Simulation summary

cubic ScVFe<sub>4</sub> in F-43m, lutetium substituting for scandium, site fraction 1/4 by DFT (r2SCAN) (remark: doubtful) => density of electronic states g(E) within roughly 0.4 eV on either side of the Fermi level 0.732 states/eV per atom, spin polarization P close to the Fermi level -39.61 %, total spin magnetic moment of the cell 24.87 Bohr magnetons, max. atomic spin moment m<sub>s</sub> 2.666 Bohr magnetons
Ti4Al3, (0001) film, about 11 Å thick, with Si for the outermost Al by DFT (PBEsol) => nearest-neighbor distance averaged over all atoms 2.640 Å, thickness between the outermost atoms 8.832 Å, substituent–host nearest-neighbor distance in the film 2.551 Å
tetragonal Sc<sub>5</sub>ZrIn<sub>4</sub> (110) in P4/mmm, slab thickness = 4.6 Å by HSE12s => density of electronic states g(E) within roughly 0.2 eV on either side of the Fermi level 0.804 states/eV per atom
Hf2TaS4Se2 in P3m1, neutral Se-on-Ta antisite, 36-atom cell by r2SCAN+rVV10 => density of electronic states g(E) within roughly 0.4 eV on either side of the Fermi level 0.224 states/eV per atom
Ti2NbTa2C5 in R-3m, neutral Ti vacancy, 40-atom cell, from the pure elements by PET-MAD-S 1.6 (machine-learned potential) => formation enthalpy 7.62 eV
CaWO4 in C2/c, Zr substituting for Ca, 1 in 4 by r2SCAN+D3(BJ) => energy of substitution 2.02 eV
cubic Ta<sub>3</sub>Ru (110) in Fm-3m, slab thickness = 6.8 Å by DFT (PBEsol) => surface energy 2.91 J m-2
tetragonal Be<sub>2</sub>Zn<sub>3</sub>SSe<sub>4</sub> in I-4m2 by hybrid DFT (HSE06) => calculated energy band gap 2.99 eV
MoPt2 in Immm, (100) surface, 5.5 Å film by DFT (PBEsol) => calculated energy band gap 0.00 eV
monoclinic Cs<sub>2</sub>SrPb<sub>2</sub>Se<sub>4</sub> in C2/m by DFT (PBEsol) => ΔE<sub>f</sub> -1.07 eV atom⁻¹
rhombohedral Mg<sub>3</sub>V<sub>2</sub>O<sub>8</sub> in R-3m, hydrogen substituting for oxygen (3-fold site), site fraction 1/32 by hybrid DFT (HSE06) => a 6.013 Å, lattice parameter c 13.69 Å, mean nearest-neighbor distance d<sub>NN</sub> of the dopant site 1.728 Å, relative change in volume per atom 0.554 %
monoclinic K<sub>2</sub>HgCl<sub>4</sub> (001) in C2/m, slab thickness = 13.8 Å by SCAN+rVV10 => EA 3.10 eV
orthorhombic Y<sub>3</sub>Sn<sub>3</sub>Ge in Cmcm by DFT (r2SCAN) => density of electronic states g(E) within roughly 0.4 eV on either side of the Fermi level 0.364 states/eV per atom
hexagonal Au<sub>2</sub>Sb (11-20) in P6<sub>3</sub>/mmc, slab thickness = 6.2 Å by MS-PBEl => density of electronic states g(E) within roughly 0.2 eV on either side of the Fermi level 0.551 states/eV per atom
Pd2Al in Pnma, (001) surface, 7.8 Å film by DFT (r2SCAN) => nearest-neighbor distance averaged over all atoms 2.500 Å, film thickness t from the outermost nuclear positions 6.448 Å, minimum distance between any two atoms 2.442 Å
Cu2HfSe2Te in C2/m, (110) surface, 7.7 Å film by hybrid DFT (HSE06) => nearest-neighbor distance averaged over all atoms 2.433 Å, film thickness t from the outermost nuclear positions 8.162 Å, minimum distance between any two atoms 2.359 Å